Calculated properties

compound; space group; case; functional; remark; result
an extra Al atom in amorphous SiO2 of ordinary density, built by bond switching; -; Fermi level at mid-gap; HSE06 on r2SCAN geometries; "not checked against measurements; the glass is a bond-switching model"; minimum-energy charge state q 1 e
GaN (gallium nitride); P63mc; Mg on Ga's site at the threading screw (c-type) dislocation, Burgers vector b = [0001], ξ ∥ [0001], most stable core structure found, defect spacing of 10.4 Å along the dislocation line; HSE06 on r2SCAN geometries; not checked against measurements; "ground-state charge of the core-segregated defect with EF at the middle of the band gap 0.00 e; lowest-formation-energy charge state in the bulk crystal, EF at midgap -1 e; Fermi level above the bulk VBM at which the defect at the core changes between charge states +1 and 0 1.39 eV; Fermi level above the bulk VBM at which the defect at the core changes between charge states 0 and -1 1.71 eV; charge transition level ε(0/-1) in the bulk, relative to the VBM 0.11 eV"
interstitial Zn in amorphous CaMgSi2O6; -; Fermi level in the centre of the gap; r2SCAN+rVV10 on r2SCAN geometries; "not checked against measurements; a learned potential made the glass"; minimum-energy charge state q 2 e
interstitial Cu in amorphous ZrSiO4; -; Fermi level in the centre of the gap; PBEsol on r2SCAN geometries; "not checked against measurements; a learned potential made the glass"; minimum-energy charge state q 1 e
interstitial Na in amorphous Ta3N5; -; Fermi level in the centre of the gap; r²SCAN; "not checked against measurements; a learned potential made the glass"; minimum-energy charge state q 1 e
interstitial Pb solute atom in hydrogenated amorphous silicon carbonitride SiCN:H (39% H); -; Fermi level in the centre of the gap; r²SCAN; "not checked against measurements; the glass is a bond-switching model; no lower charge was tried"; minimum-energy charge state q 0.00 e
interstitial Al in amorphous Al2O3; -; Fermi level in the centre of the gap; PBEsol on r2SCAN geometries; "not checked against measurements; a learned potential made the glass; this method may prefer other sites"; minimum-energy charge state q 3 e
interstitial metal atom, Rb, in a-SiN:H with hydrogen concentration of 20 at.%; -; Fermi level in the centre of the gap; HSE06 on r2SCAN geometries; "not checked against measurements; the glass is a bond-switching model; the guest binds to a flaw of the glass in some cells"; minimum-energy charge state q 1 e